Computed values

[r2SCAN] inverse spinel magnesium orthostannate (space group Imma, #74): shortest Mg–O distance = 1.99 Å, shortest Sn–O distance = 2.03 Å
[r2SCAN] Pb3Zn3WO6(PO4)2 (space group P321, #150): shortest P–O distance = 1.52 Å, shortest W–O distance = 1.92 Å, shortest Zn–O distance = 1.92 Å, shortest Pb–O distance = 2.36 Å
[r2SCAN] V2O5 (vanadium pentoxide) (space group C2/m, #12): shortest V–O distance = 1.57 Å
[r2SCAN+U] Zn2FeSbO6 (space group R3, #146): shortest Sb–O distance = 1.97 Å, shortest Fe–O distance = 1.98 Å, shortest Zn–O distance = 1.99 Å